{"compound": "N1 O1 Sb1 Th2", "space_group": "I4̄m2, #119", "method": "HSE", "calculated electronic band gap [eV]": 1.0}
{"compound": "CrPSe3", "space_group": "P-1", "method": "HSE", "calculated minimum direct energy gap [eV]": 0.85}